Task: estimate the r2SCAN meta-GGA result for BiAs3O9 (Cc).
Answer: formation energy -1.27 eV atom⁻¹

Q: What does r2SCAN meta-GGA give for tetragonal SiSe₂ (silicon diselenide) (I-42d) (anion: Se)?
A: The hydrolysis energy (forming H₂Se) is -1.18 eV per H₂O.

Task: estimate the r2SCAN meta-GGA result for hexagonal AlNbCo₂ (P6₃/mmc).
Answer: lowest E_f (antisite pair) 1.74 eV

Task: estimate the r2SCAN meta-GGA result for tetragonal Zn₂Be (P4/mmm).
Answer: total magnetic moment per atom 0.00 μB per atom

Q: What does r2SCAN meta-GGA give for the (10-14) surface of rhombohedral YBO₃ (yttrium borate) (R-3c)?
A: The E_surf is 0.92 J m⁻².

Q: What does r2SCAN meta-GGA give for orthorhombic TcTa₂B₂ (Pmmn)?
A: The ρ is 13.49 g cm⁻³, the energy relative to competing phases is 51 meV per atom, the crystal binding energy relative to isolated atoms is 7.62 eV atom⁻¹ and the DOS at the Fermi level is 0.33 per eV per atom.

Task: estimate the r2SCAN+rVV10 result for orthorhombic Sc₄GeSi₂Te (0 1 0) (Cmcm).
Answer: work function Φ 3.81 eV

Task: estimate the r2SCAN meta-GGA result for Zr8In (I4/mmm) (face: (0 0 1)).
Answer: weighted surface energy of the Wulff shape 1.62 J m⁻², percentage of total facet area from the dominant form in the equilibrium morphology 39 %, Wulff shape flatness 1, elongation of the Wulff shape 1.02, Wulff crystal sphericity 0.95 and 5 nm particle formation energy 0.199 eV atom⁻¹

Q: What does r2SCAN meta-GGA give for monoclinic CaSrCs₂I₆ (0 1 0) (P2₁/c)?
A: The E_surf is 0.19 J m⁻².

Q: What does HSE06 hybrid DFT give for stillwellite-type lanthanum borogermanate (P3₁)?
A: The computed smallest valence-to-conduction band separation at the same k-point is 6.10 eV and the computed E_gap with SO coupling is 6.09 eV.

Task: estimate the DFT (PBEsol) result for orthorhombic GaRhNi₈ (Cmmm).
Answer: volume 11.0 A^3/atom

Task: estimate the HSE06 hybrid DFT result for orthorhombic BeCu₂GeS₄ (Pmn2₁).
Answer: computed bandgap 1.90 eV